Simulation summary

[MACE-MPA-0 (machine-learned potential)] LaYTi2O6 [P4/mmm, no. 123]: volume = 12.1 Å³ per atom
[PBEsol] Co2GeS2Se [P21, no. 4], -1.2% biaxial strain in the (010) plane: volume = 13.8 Å³ per atom